First-principles data

- C₁₆H₁₂CoO₆ [P2₁/c]: r²SCAN+rVV10 mean Bader basin volume (Co) 9.2 Å³, mean Bader basin volume (H) 6.2 Å³, mean Bader basin volume (C) 9.6 Å³, mean Bader basin volume (O) 13.5 Å³
- ZrLi₂TeO₆ [R3]: r2SCAN mean Bader basin volume (Li) 3.1 Å³, mean Bader basin volume (Zr) 10.1 Å³, mean Bader basin volume (Te) 8.3 Å³, mean Bader basin volume (O) 13.8 Å³
- C14 Laves phase Tc₂Tm: r2SCAN mean Bader basin volume (Tm) 14.6 Å³, mean Bader basin volume (Tc) 19.4 Å³
- C₇H₁₇Cl₂F₃N₂O₄Pt [P1̄]: r²SCAN+rVV10 mean Bader basin volume (F) 14.9 Å³
- GaCu₄Ca₂Si₃ [P4̄m2]: r2SCAN mean Bader basin volume (Ca) 13.0 Å³, mean Bader basin volume (Cu) 15.8 Å³, mean Bader basin volume (Ga) 16.5 Å³, mean Bader basin volume (Si) 18.9 Å³
- CdTb₂Ge₂ [P4/mbm]: r2SCAN mean Bader basin volume (Tb) 18.4 Å³, mean Bader basin volume (Cd) 25.3 Å³, mean Bader basin volume (Ge) 24.9 Å³
- Cu5Al2Si [Pbam]: r2SCAN mean Bader basin volume (Cu) 13.7 Å³, mean Bader basin volume (Al) 6.8 Å³, mean Bader basin volume (Si) 16.5 Å³
- BiPt₅Mg [P4/mmm]: r2SCAN mean Bader basin volume (Mg) 4.9 Å³, mean Bader basin volume (Pt) 19.6 Å³, mean Bader basin volume (Bi) 20.5 Å³